Computed values

With PBE, we obtain for a (10-10)-oriented surface of hexagonal Hf3As2S3 (space group P-62m) (6.2 Å film) a VBM depth below vacuum of 3.61 eV.